[B2GP-PLYP-D3(BJ)//ωB97X-D3(BJ)] e + SiCl2(OH) → OH + SiCl2+ + 2e (dissociative ionization, gas phase) (remark: not checked against measurements): thermochemical threshold at 0 K = 13.08 eV
[optB88-vdW//rev-vdW-DF2] HMe-amd adsorbed on Al-terminated RuAl(100), HMe-amd: N,N'-dimethylacetamidine (remark: the same calculation in rev-vdW-DF2 missed its lab check on binding energies): Gibbs adsorption energy within the harmonic approximation at 200 °C and 10 Pa = -0.54 eV, Gibbs adsorption energy within the harmonic approximation at 300 °C and 10 Pa = -0.22 eV, Gibbs adsorption energy within the harmonic approximation at 400 °C and 10 Pa = 0.10 eV
[scalar-relativistic MP2] free pair of neutral technetium and cesium atoms, lowest electronic state found, head-on collision, by centre-of-mass energy (remark: not checked against measurements): distance of closest approach at 1 eV = 2.234 Å, distance of closest approach at 3 eV = 1.995 Å, distance of closest approach at 10 eV = 1.757 Å, distance of closest approach at 30 eV = 1.525 Å, distance of closest approach at 100 eV = 1.240 Å, distance of closest approach at 300 eV = 0.979 Å
[r2SCAN+rVV10] short-circuited Cu(111)/wurtzite Al0.75Y0.25N(0001)/Cu(111) capacitor, 8 cation planes thick, ordered alloy with zigzag chains of the rarer cation, fcc Cu strained to fit the film, abrupt single-domain model, planes counted from the interface that the polarization points away from (remark: not checked against measurements): mean cation Bader charge q_Bader in cation plane 7 = 2.29 e, mean cation Bader charge q_Bader in cation plane 8 = 2.16 e
[r2SCAN + a Boltzmann size-effect model] tetragonal yttrium dicarbide (I4/mmm), (101) top surface, current along [010], single crystal with fully diffuse surfaces (remark: not checked against measurements; its bulk resistivity comes from a calculation that missed its lab check): film resistivity ρ at t = 5 nm, T = 295 K = 33.5 uOhm cm, film resistivity ρ at t = 10 nm, T = 295 K = 25.3 uOhm cm, film resistivity ρ at t = 20 nm, T = 295 K = 21.1 uOhm cm
[r2SCAN ΔSCF] amorphous In-Zn oxide (In:Zn = 1:5), Zn atom (neighbours O at 1.92, 1.95, 1.98 and 2.04 Å; nearest metal Zn at 2.75 Å; 2.43 Å from the defect) at interstitial H (charge +1; as a hydroxyl; nearest metals Zn at 2.4 Å, Zn at 2.4 Å, Zn at 2.6 Å, Zn at 2.7 Å and Zn at 2.7 Å) (remark: not checked against measurements; a learned potential made the glass; without the cell's charged background, about 0.2 eV higher per unit of positive charge): Zn 2p BE shift vs. mean Zn BE of the defect-free film = 0.20 eV
[rev-vdW-DF2//r2SCAN+rVV10] atomic F on hydroxylated monoclinic ZrO2(001) bearing 7.5 bridging OH per square nanometre, coverage 0.93 per nm² (remark: not checked against measurements; a bond of the surface opens): Ead (negative values indicate attraction to the surface) = -2.84 eV, ΔE_ads relative to ½ F2(g) = -1.66 eV
[DD-r2SCAN] rutile germanium oxide, point defect Zn_Ge, in its lowest form at each charge (remark: the supercell may bias an open shell's anisotropy; not checked against measurements): change in formation energy per unit tensile biaxial strain in the (001) plane for charge state -1 with the Fermi level at the valence band maximum = -151 meV/%, strain derivative of the defect formation energy under uniaxial tension along [100], charge state -1, Fermi level at the VBM = -40 meV/%
[HSE] monoclinic (P21/c) ZrO2 with Nb on 12.5% of the cation sites and compensating vacancies on 3.12% of the cation sites, stress-free, one quasi-random Zr27Nb4O64 cell (remark: not checked against measurements): theoretical E_gap (counting any defect levels) = 4.7 eV
[r2SCAN+rVV10] adatom of O on free-standing monolayer ZrNCl (β) (remark: one charge is never the lowest in HSE06 (negative U); such values missed their lab check): trap level Et − Ev (-1/-2) = 2.32 eV, trap depth Ec − Et (-1/-2) = -0.13 eV, ε(-1/-2) vs. vacuum = -4.62 eV
[r²SCAN] an O vacancy with added 2 F near the interface of amorphous SiO2 on amorphous InGaZnO4, 1.3 Å into the amorphous InGaZnO4 from interface 1 (remark: one site in one model; a lower structure may be missing; not checked against measurements): ΔE_pass relative to F2 molecules, EF at mid-gap of a-InGaZnO4 (negative = exothermic) = -5.81 eV, passivation energy from 2 HF with H2 as by-product, negative when exothermic, Fermi level mid-gap in amorphous InGaZnO4 = -0.17 eV
[r2SCAN+rVV10] hydrogen-passivated Si0.5Ge0.5(100)-2×1 surface with a single H bonded to every dimer atom, etch step (*Si)Ge(OH)3 + H2O(g) → *SiH + Ge(OH)4(g) (H2O breaking the last Ge-Si back bond; once the site has reacted with 2 H2O), at the Ge that starts bonded to O at 1.78, O at 1.79, O at 1.80 and Si at 2.39 Å, whose 2.39 Å bond breaks, 1.22 nm² cell (remark: not checked against measurements; may include the relief of strain in an etched pit; one random arrangement of the alloy): energy of the separated products relative to the separated reactants = 0.14 eV, adsorbed product complex energy with respect to the isolated reactants = -0.32 eV, desorption energy of the gas-phase product = 0.46 eV
[transition-state theory on RPBE with r2SCAN+rVV10's prefactor] a single Rh adatom on bare TaC(100) (remark: the same calculation in r2SCAN+rVV10 missed its lab check on barriers): surface-diffusion hop rate per path, lowest-barrier direction, 25 °C = 60000 s⁻¹, surface-diffusion hop rate per path, lowest-barrier direction, 100 °C = 1.4e+06 s⁻¹, surface-diffusion hop rate per path, lowest-barrier direction, 250 °C = 5.3e+07 s⁻¹, surface-diffusion hop rate per path, lowest-barrier direction, 400 °C = 3.9e+08 s⁻¹
[PBEsol + Boltzmann transport with a constant mean free path] Na (Im-3m), r2SCAN structure (remark: the same calculation in r2SCAN missed its lab check): Hall carrier concentration nH at 295 K (from the magnitude of the mean RH) = 2.66 ×10²² cm⁻³, Hall mobility at 295 K divided by the mean free path in nm = 1.65 cm² V⁻¹ s⁻¹
[r2SCAN+rVV10 on rescaled rev-vdW-DF2 geometries] interstitial hydrogen just below the palladium (100) surface, 1.6 H atoms/nm², most stable site up to 2.15 Å deep (remark: the same calculation in rev-vdW-DF2 missed its lab check on pure metals): E_abs = E(host + H) − E(host) − ½ E(H2, gas) = -0.21 eV, energy referenced to hydrogen adsorbed on the surface = 0.37 eV
[r²SCAN] diamond cubic Si (Fd-3m), Cu migration by the interstitial mechanism, path: the lowest for long-range travel, charge +1 (remark: this method missed its lab check): migration volume (positive if pressure raises the barrier) = 3.8 Å3, strain derivative of the migration barrier for biaxial strain in the (001) plane (tensile positive) = -29 meV/%, strain derivative of the migration barrier for uniaxial stress along [110] (tensile strain positive) = -14 meV/%
[rev-vdW-DF2] interstitial O at the coincidence interface of C54 TiSi2(001) with two sheets of graphene, one solute atom per 0.59 nm², matched at 1:4 surface cells, rotated by 0.1°, graphene strained by -2.8% and -3.4%, with a the shortest axis and c the longest (remark: not checked against measurements; an idealized interface, with no sites tried inside the graphene): segregation energy at the most stable site, relative to an interstitial site in bulk TiSi2 (negative = favourable) = -2.56 eV
[r2SCAN+rVV10 + harmonic transition-state theory on rescaled r2SCAN geometries and vibrations] TiAl (P4/mmm), P migration by the interstitial mechanism, in the slowest direction, within the (001) plane (remark: not checked against measurements; run without spin, though r2SCAN would give the crystal moments; most of the impurity would be trapped at vacancies, so a measured diffusivity would be lower): base-10 logarithm of the diffusivity D (m²/s) at 100 °C = -28.8, base-10 logarithm of the diffusivity D (m²/s) at 400 °C = -18.5, base-10 logarithm of the diffusivity D (m²/s) at 800 °C = -13.7, activation energy for diffusion from the Arrhenius slope at 400 °C = 1.72 eV, log10 of the diffusion pre-exponential factor D0 (m²/s) at 400 °C = -5.6
[r2SCAN+rVV10] hydroxylated cubic bixbyite Y2O3(111) (initial bridging OH density 3.1 nm⁻²) at an adsorbed HF coverage of 4.1 nm⁻², 1.94 nm² cell (remark: from a provisional projection): initial-state average ICOHP of the back bonds to O left unbroken, for surface Y that gains 1 added F neighbours = -3.49 eV, mean ICOHP of the intact Y–O back bonds after modification, for surface Y bonded to 1 added F = -3.23 eV
[PBE0-D3(BJ)//ωB97X-D3(BJ)] gas-phase dissociative electron attachment e⁻ + SiMe2(OSiMe3)2 → (CH3)3SiOSi(CH3)2OSi(CH2)(CH3)2⁻ + H, parent molecule: octamethyltrisiloxane (remark: not checked against measurements): thermochemical threshold at 0 K = 2.93 eV
[r2SCAN+rVV10] non-crystalline Hf2Si2O5N2, reaction Hf-O + H2O → Hf-OH + H-O of one molecule with one Hf-O bond, at one 2.36 Å bond picked as typical, with the attacked Hf bonded to 6 O and 1 N, and the leaving O to 3 Hf at angles of 91° and 124° to the bond (remark: this method missed its lab check on reaction energies; a learned potential made the glass; other bonds change too; the search is unsure in glasses with a metal): free energy change of the reaction at 25 °C with every gaseous species at 1 bar = 1.35 eV, free energy change of the reaction at 400 °C with every gaseous species at 1 bar = 2.00 eV, free energy change of the reaction at 900 °C with every gaseous species at 1 bar = 2.82 eV
[r2SCAN+rVV10] wurtzite GaN with Be on 8.33% of the cation sites and Ge on 8.33% of the cation sites, stress-free, one quasi-random Ga40Be4Ge4N48 cell (remark: this method missed its lab check): electronic dielectric constant in the basal plane = 5.36, electronic contribution-only relative permittivity ε∞,33, 3 ∥ c = 5.55
[r²SCAN] alpha-aluminium oxide (R-3c), H_i–H_i, charge 0, Ci symmetry, atom: the other of the defect's two H, with 1 H as neighbours: largest wavenumber from the one-atom partial Hessian (rest of the lattice frozen) = 3443 cm^-1, middle principal Einstein frequency of the atom with the rest of the lattice held fixed = 1231 cm^-1, Einstein wavenumber along the softest principal axis (all other atoms fixed) = 792 cm^-1
[PBE0-D3(BJ)//ωB97X-D3(BJ)] gas-phase dissociative ionization e⁻ + WCl5(OMe2) → WCl5 + Me2O⁺ + 2 e⁻ (remark: not checked against measurements): thermochemical threshold at 0 K = 10.35 eV
[PBE0-D3(BJ)/SMD//B3LYP-D4 with 12 explicit outer waters] dissociation of [Ag(C6H5N3)(H2O)3]⁺ into [Ag(C6H4N3)(H2O)], 2 H2O and H⁺ in aqueous solution, ligand, in any protonation state: benzotriazole (remark: the same calculation in ωB97M-V/SMD missed its lab check; the method's mean absolute error on like measurements is 2.2 log units): −log₁₀ Ka (T = 25 °C) = 1.8
[r²SCAN] A15 Nb3Pt (Pm-3n), r2SCAN structure (remark: the lattice has imaginary phonons at 295 K in one or more functionals): Sharvin conductance per unit area through the (001) plane = 0.518 ×10¹⁵ S/m², Sharvin conductance per unit area through the (110) plane = 0.548 ×10¹⁵ S/m², Sharvin conductance per unit area through the (111) plane = 0.559 ×10¹⁵ S/m²
[PBE0-D3(BJ)//ωB97X-D3(BJ)] gaseous SiOFBr, name: bromofluorooxosilicon (remark: not checked against measurements): vertical EA = 0.60 eV, EA_adiab = 1.88 eV, vertical detachment energy of the anion = 3.13 eV
[r²SCAN] InGaZnO4 in a low-density amorphous state at 4.75 g/cm³, O atom (bonded to 1 In, 1 Ga and 1 Zn; 2.90 Å from the defect) at an O vacancy holding two H (charge +2; as one H on metal and a hydroxyl; the missing O was bonded to 2 In and 1 Ga; nearest metals Ga at 1.7 Å, In at 2.0 Å, In at 2.3 Å, In at 3.6 Å and Zn at 4.6 Å) (remark: such values missed their lab check; a learned potential made the glass; the sign means little, as η is near 1): C_Q (e²qQ/h) of ¹⁷O = -5.02 MHz, quadrupolar asymmetry = 0.92
[optB88-vdW//r2SCAN+rVV10] clean ruthenium (0001) surface, reaction Ru(tmm)(CO)3 → Ru(tmm)(CO)2* + CO* (Ru(tmm)(CO)3 = tricarbonyl(trimethylenemethane)ruthenium) at a full inhibitor layer of trimethoxy(propyl)silane (bound by Si(nPr)(OMe)3 → SiC6H15O3* + ½ H2; 1.9 per nm²), 1.57 nm² cell (remark: not checked against measurements; the inhibitors move aside, over an unknown barrier; the top may be a constrained point on the way into the layer): ΔETS (vs. separated reactants) = 0.44 eV, transition-state energy difference between the inhibited and uninhibited surfaces (inhibited − uninhibited, each at its best site) = 3.59 eV
[scalar-relativistic PBE0] an isolated pair of neutral Pd and Re atoms, lowest electronic state found, relative to the separate atoms (remark: not checked against measurements): interaction energy at a separation of 0.4 Å = 7754.2 eV, interaction energy at a separation of 0.45 Å = 5360.4 eV, interaction energy at a separation of 0.5 Å = 3790.9 eV, interaction energy at a separation of 0.6 Å = 2046.5 eV, interaction energy at a separation of 0.7 Å = 1170.5 eV, interaction energy at a separation of 0.8 Å = 680.7 eV
[PBEsol on r2SCAN+rVV10 geometries] free-standing Hf0.5Zr0.5O2 slab (parent phase: monoclinic P21/c, orientation: (-101), cation layers: 4), Hf and Zr in alternate planes, bare (remark: not checked against measurements; the film left that phase as it relaxed, and what it became depends on the search): surface excess energy per unit area relative to the parent crystal, averaged over both sides = 1.304 J/m2, total energy relative to the bulk m-phase (P21/c) = 713.1 meV per cation, vacuum-level difference ΔE_vac between the two sides (absolute value) = 0.00 eV
[LAK with a full core hole on r2SCAN geometries] a-InGaZnO (In:Ga:Zn = 1:2:1), O atom (neighbours Ga at 1.90 Å (which has 4 O), In at 2.15 Å (6 O), In at 2.25 Å (5 O)), defect-free, quenched sample 3, 1 eV broadening, energy scale calibrated to ZnO's measured peak (remark: not checked against measurements; a learned potential made the glass): σ_peak (O K-edge absorption, 1st of 2 peaks) = 1.14 Mb, O K-edge XAS intensity at the top of peak 2 of 2 (as a cross section) = 0.75 Mb